Calculated properties

Crystal & Symmetry & System & Functional & Calculated E_gap [eV] \\
\hline
monoclinic Pb5 Sr1 Te6 & C2/m & fixed SrCa5Te6 cell & DFT-PBEsol & 0.90 \\